Calculated properties

When MgZr3 (I4/mmm) (+1.5% biaxial strain in the (001) plane) is calculated with DFT-PBEsol (remark: doubtful), the average Fermi velocity is 2.458 10⁵ m/s. We ran vdW-DF2 on tetragonal Pd2PtSn (P4/mmm, no. 123) (biaxially strained by -3% in the (001) plane) and found that its average Fermi velocity is 2.282 10⁵ m/s, its strain-induced change in total energy is 17.26 meV/atom and its average in-plane stress (tensile positive) is -5.274 GPa. When Ti2S (P-3m1) is calculated with DFT-r2SCAN (remark: doubtful), the average Fermi velocity is 2.275 10⁵ m/s, the direction-averaged Drude plasma frequency is 2.150 eV, the ħω_p,ab is 1.731 eV, the ⟨ρλ⟩ (orientational average) is 36.08 10⁻¹⁶ Ω m² and the basal-plane ρλ is 50.61 10⁻¹⁶ Ω m². We ran DFT-HSE06 on tetragonal SrAlLaIn (P4mm, no. 99) (remark: doubtful) and found that its average Fermi velocity is 5.717 10⁵ m/s.